First-principles data

[r2SCAN+rVV10 with HSE06 band edges] P42/mnm MgF2(110) on P63/m Si3N4(11-20): valence band lineup (film measured from the substrate) = -1.96 eV, conduction band lineup (film measured from the substrate) = 1.88 eV
[r2SCAN+rVV10] TaAs₂(201̄) on top of PdTe(101̄0): work of separation W_sep = 1.00 J/m^2, shortest interatomic distance across the interface = 2.47 angstrom, junction contact potential = 0.139 eV
[r²SCAN] Ba6Y2Ti4O17 (P63/mmc): theoretical minimum direct energy gap = 3.22 eV
[r2SCAN+rVV10 with HSE06 band edges] Ti₃AlN(110)/Gd₂Sn₂O₇(110) Schottky contact (remark: this method failed a lab check: a barrier's change between two metals on one substrate; 4f levels left out): n-SBH = 1.72 eV, p-SBH = 2.83 eV
[r2SCAN with HSE06 band edges] Ge(110) covered by Ag: n-SBH = 0.635 eV, p-SBH = 0.0177 eV; vs experiment: Ag on Ge: Schottky barrier for electrons 0.54 eV (300 K, n-type)
[r²SCAN] chalcopyrite BeGeN₂: mass per unit volume = 4.93 g/cm^3, decomposition energy (negative if stable) = 6 meV per atom, energy of cohesion = 5.05 eV per atom
[r2SCAN+rVV10] P63/mmc Hf(10-10) on Fd-3m C(100) (remark: this method failed a lab check: work of separation): work of separation W_sep = 5.40 J/m^2
[r²SCAN] Nb₂GaN (#194): total magnetic moment per atom = 0.0 μ_B/atom
[r2SCAN+rVV10] KF(100) on top of SrBr₂(001), coincidence cell 2: work of separation W_sep = 0.291 J/m^2, shortest interatomic distance across the interface = 2.29 angstrom, potential step due to the interface dipole = -1.56 eV
[r2SCAN+rVV10] P-3m1 MgO2H2(0001) on R-3m Ba3P2O8(0001): work of separation W_sep = 0.814 J/m^2, shortest interatomic distance across the interface = 1.87 angstrom, potential step due to the interface dipole = -0.605 eV
[r²SCAN] La₄Au₂O₉ (#114): mass per unit volume = 7.68 g/cm^3, decomposition energy (negative if stable) = 41 meV per atom, energy of cohesion = 5.81 eV per atom
[r2SCAN+rVV10] TiAl(101) deposited on ZrO₂(001) (baddeleyite type): interface distance d_int = 1.36 angstrom
[r2SCAN+rVV10] YCu₅(0001) on top of HfB₁₂(111): shortest interatomic distance across the interface = 2.23 angstrom
[r2SCAN+rVV10] Ag(100) on top of BPO₄(100) (remark: this method failed a lab check: work of separation): work of separation W_sep = 0.281 J/m^2
[r2SCAN+rVV10 with HSE06 band edges] 2D heterostructure In2Se3-oct/PtSe₂: conduction band lineup (top layer measured from the bottom layer) = -1.18 eV
[r2SCAN+rVV10 with HSE06 band edges] MgB₇(011)/trigonal GeO₂(101̄0): valence band lineup (film measured from the substrate) = 3.58 eV, conduction band lineup (film measured from the substrate) = 0.297 eV